First-principles data

[DFT (r2SCAN)] wurtzite AlN (space group P63mc), Si on N's site, charge +1, 2 unpaired electrons: displacement of Si from the lattice site = 0.19 Å